Calculated properties

crystal; symmetry; case; functional; remark; result; experiment
O3 Sr1 Ti1; Amm2, #38; -; HSE06; -; computed lowest direct bandgap 3.719 eV; O3 Sr1 Ti1 (cubic perovskite): smallest direct gap 3.75 eV (Γ-Γ)
Cd1 Cu3 S4; Amm2, #38; -; PBE; doubtful: it includes the strain energy of another functional's geometry; heat of formation -0.19 eV atom⁻¹; -
Al1 As1 Ga1 Sb1; Pmm2, #25; -; PBEsol; -; ΘD (elastic) 301.2 K; -
MgGeO3; C2/m; +2% biaxial strain in the (001) plane, other dimensions held; revPBE+D3(BJ); -; directional harmonic mean hole mass ⟨1/mh*⟩⁻¹ 3.073 m0; -